Calculated properties

DFT (PBE) run on LiSbTe2 [P-3m1], (11-20) surface, 8.5 Å film finished: electron affinity χ = 4.06 eV
DFT (PBEsol) run on tetragonal ordered Ga0.8Al0.2N [I-4], (100) slab, film 14.1 angstroms in thickness finished: electron affinity χ = 5.62 eV
rVV10 run on orthorhombic chromium(III) oxychloride [Pmmn], freestanding sheet, 3-layer finished: electron affinity χ = 5.10 eV
DFT (PBE) run on orthorhombic GeSc2SeTe3 [Imm2], (010) slab, film 8.8 angstroms in thickness finished: electron affinity χ = 4.08 eV
HSEsol run on GaAlNP [P3m1], (11-20) surface, 7.0 Å film finished: electron affinity χ = 3.60 eV
hybrid DFT (HSE06) run on Al3PAs2 [P3m1], (11-20) surface, 8.0 Å film finished: electron affinity χ = 4.04 eV
PBE+D3 run on Sb2Se3 [Pnma], sheet, 2 layers finished: electron affinity χ = 4.37 eV; vs lab value: Sb2Se3 (Pnma): electron affinity 4.15 eV
PW91 run on low cristobalite (silica), (001) slab, film 8.8 angstroms in thickness finished: electron affinity χ = 3.84 eV; vs lab value: SiO2 (amorphous): electron affinity 0.9 eV (300 K, approximate)
DFT (PBE) run on trigonal ordered Ga0.5In0.5Sb [P3m1], (11-20) slab, film 9.1 angstroms in thickness finished: electron affinity χ = 3.82 eV
DFT (r2SCAN) run on Al3NPAs [P3m1], (11-20) surface, 5.5 Å film finished: electron affinity χ = 4.46 eV
DFT (PBE) run on rhombohedral BiAlO3 [R3c], (11-20) surface, 10.8 Å film finished: electron affinity χ = 3.33 eV
hybrid DFT (HSE06) run on orthorhombic Hg2MgSTe2 [Imm2], (100) slab, film 8.9 angstroms in thickness finished: electron affinity χ = 4.39 eV
r²SCAN+D3(BJ) run on InS [P-6m2], sheet, 1 layer finished: electron affinity χ = 4.33 eV
DFT (PBE) run on triclinic ordered Sb2Se1.5Te1.5 [P-1], (110) slab, film 7.0 angstroms in thickness finished: electron affinity χ = 4.18 eV
DFT (PBEsol) run on monoclinic ordered Si0.5Ge0.5 [C2/c], (001) slab, H-terminated 9.6 Å slab finished: electron affinity χ = 3.96 eV
r²SCAN+D4 run on In6AsP2Sb3 [P31m], (10-10) surface, 6.7 Å film finished: electron affinity χ = 4.24 eV
DFT (PBEsol) run on matlockite-type SrFBr [P4/nmm], (100) slab, film 10.5 angstroms in thickness finished: electron affinity χ = 1.56 eV
PBE+D3(BJ) run on In2SeS [R3m], sheet, 1 layer (remark: doubtful) finished: electron affinity χ = 4.56 eV
revPBE+D3(BJ) run on gallium selenide, point defect Vac_{Se}^{0} in a sheet, calculated in a cell of 36 atoms finished: electron affinity χ = 4.44 eV
DFT (PBEsol) run on rock-salt MgS [Fm-3m], (110) surface, 3.7 Å film finished: electron affinity χ = 3.34 eV
DFT (LDA) run on TiSiO4 [Cmmm], (010) surface, 12.7 Å film finished: electron affinity χ = 7.16 eV
LAK run on InSb3Se3S3, freestanding sheet (remark: doubtful) finished: electron affinity χ = 4.10 eV
PBE0@PBE run on monoclinic In2AlP2As [Cm], (010) slab, film 4.1 angstroms in thickness finished: electron affinity χ = 3.01 eV
DFT (PBE) run on tetragonal LaYV2O8 [I-4m2], (100) slab, film 10.9 angstroms in thickness finished: electron affinity χ = 4.27 eV
HSE06@PBE run on tetragonal PbSbO2Br [I4mm], (100) slab, film 3.9 angstroms in thickness finished: electron affinity χ = 2.91 eV
LAK run on KBiS2 [R-3m], (11-20) surface, 8.2 Å film finished: electron affinity χ = 2.17 eV
DFT (PBE) run on HfTiO4 [P-421m], (100) surface, 4.8 Å film finished: electron affinity χ = 4.15 eV
DFT (PBEsol) run on trigonal ordered In0.5Ga0.5N [P3m1], (11-20) slab, film 5.0 angstroms in thickness finished: electron affinity χ = 4.63 eV
PBE+D3(BJ) run on Si3N4, (0001) film, about 7 Å thick, with P for the outermost N finished: electron affinity χ = 4.30 eV
DFT (PBEsol) run on monoclinic AlBN2 [Cm], (010) slab, film 5.4 angstroms in thickness finished: electron affinity χ = 2.98 eV
DFT (PBE) run on rhombohedral MoAsF [R3m], freestanding sheet, 3-layer (remark: doubtful) finished: electron affinity χ = 5.39 eV
DFT (PBEsol) run on BiSbSe2Te [R3m], sheet, 1 layer finished: electron affinity χ = 4.62 eV